First-principles data

formula & system & functional & minimum C(molecule)–Ru(surface) distance [angstrom] & minimum O(molecule)–Ru(surface) distance [angstrom] & shortest Cu–N distance between the molecule and an inhibitor (Cu in the molecule, N in the inhibitor) [angstrom] & height of the precursor Cu atom above the topmost heavy atom of the undisturbed layer [angstrom] & net molecular charge in the adsorbed state (Bader partitioning) [e] \\
\hline
clean Ru(0001) & bis(hexafluoroacetylacetonato)copper adsorbed on a full inhibitor layer of aniline (bound by aniline → C6H6N* + ½ H2; 1.9 per nm²), less one molecule per cell,, cell footprint 1.57 nm² & r2SCAN+rVV10 & 2.14 & 2.02 & 1.90 & 0.4 & -1.45 \\